At the r2SCAN+rVV10 level, the reaction SiH2Cl2(g) → SiHCl2* + H* (dissociative adsorption) at the two atoms of one dimer (bare Si and bare Si) on clean Si(001)-(2×1) with a single subsurface Ga dopant atom just under the site (2.36 nm² cell) shows a d(Si–Si) at the TS (bond formed) of 2.82 Å, a R(H-Si) in the transition-state geometry, new bond of 1.67 Å, a d(Si–H) at the TS (bond cleaved) of 1.61 Å and a lower bound on ν‡ (imaginary mode, absolute value) of 75 cm^-1.
According to r2SCAN+rVV10, SiH(NMe2)3 adsorbed on bare Si0.5Ge0.5(100), with buckled dimers (p(2×2)) (coverage 0.82 per nm², intact) (remark: one random arrangement of the alloy) has a surface deformation energy of 0.44 eV, an E_def(adsorbate) of 0.82 eV, an adsorbate-slab interaction energy, excluding deformation energies of -2.98 eV and a nonlocal dispersion contribution to the adsorption energy of -0.70 eV.